{"compound": "GaPSc2", "space_group": "No. 63", "system": "-1% biaxial strain in the (001) plane", "method": "DFT (PBEsol)", "lowest optical phonon at the zone centre (negative if imaginary) [cm⁻¹]": 78.58}
{"compound": "Ca2F8Si", "space_group": "No. 12", "system": "on the lattice of Sr2SiF8", "method": "DFT (PBEsol)", "lowest optical phonon at the zone centre (negative if imaginary) [cm⁻¹]": 84.89, "mean electronic relative permittivity": 2.084, "long-wavelength refractive index (mean over directions)": 1.444}
{"compound": "CdHgZn2Te4", "space_group": "Cm", "system": "+2% uniaxial strain along [100], other dimensions held", "method": "hybrid DFT (HSE06)", "lowest optical phonon at the zone centre (negative if imaginary) [cm⁻¹]": 29.31}
{"compound": "LaAuO2", "space_group": "R-3m", "method": "DFT (PBEsol)", "lowest optical phonon at the zone centre (negative if imaginary) [cm⁻¹]": 82.98}
{"compound": "NbRh", "space_group": "No. 10", "method": "PET-OMat-S (machine-learned potential)", "lowest optical phonon at the zone centre (negative if imaginary) [cm⁻¹]": 82.58}
{"compound": "α-GeTe", "space_group": "No. 160", "system": "+1% uniaxial strain along [1-100], other dimensions held", "method": "DFT (r2SCAN)", "lowest optical phonon at the zone centre (negative if imaginary) [cm⁻¹]": 101.2}
{"compound": "BiCs2LaS4", "space_group": "No. 10", "method": "PET-OMat-S (machine-learned potential)", "lowest optical phonon at the zone centre (negative if imaginary) [cm⁻¹]": 12.33}
{"compound": "Cd2Zn2TeS3", "space_group": "Cm", "method": "DFT (r2SCAN)", "lowest optical phonon at the zone centre (negative if imaginary) [cm⁻¹]": 36.79}
{"compound": "MnPb", "space_group": "No. 198", "method": "DFT (PBEsol)", "lowest optical phonon at the zone centre (negative if imaginary) [cm⁻¹]": 42.34}
{"compound": "GeNi2PdPtSi", "space_group": "No. 99", "system": "-2.4% uniaxial strain along [110], other dimensions held", "method": "MACE-MPA-0 (machine-learned potential)", "lowest optical phonon at the zone centre (negative if imaginary) [cm⁻¹]": 81.90}
{"compound": "CuInSe2", "space_group": "No. 6", "system": "at 0.5 GPa", "method": "rVV10", "lowest optical phonon at the zone centre (negative if imaginary) [cm⁻¹]": 18.12}
{"compound": "Ge2S2Sb2Te3", "space_group": "No. 160", "method": "r²SCAN+rVV10", "lowest optical phonon at the zone centre (negative if imaginary) [cm⁻¹]": 29.37}
{"compound": "ordered AlAs0.4P0.6", "space_group": "No. 160", "system": "-1.5% biaxial strain in the (0001) plane", "method": "DFT (PBEsol)", "lowest optical phonon at the zone centre (negative if imaginary) [cm⁻¹]": 56.55, "mean electronic relative permittivity": 8.717, "long-wavelength refractive index (mean over directions)": 2.953, "birefringence (extraordinary less ordinary index)": 0.025}
{"compound": "HfMgPtZn", "space_group": "No. 216", "method": "DFT (r2SCAN)", "lowest optical phonon at the zone centre (negative if imaginary) [cm⁻¹]": 94.56}
{"compound": "Heusler Co2FeGe", "space_group": "No. 225", "method": "HISS", "lowest optical phonon at the zone centre (negative if imaginary) [cm⁻¹]": 195.1}
{"compound": "As4Ga2SiZn", "space_group": "No. 121", "method": "HISS", "lowest optical phonon at the zone centre (negative if imaginary) [cm⁻¹]": 88.66}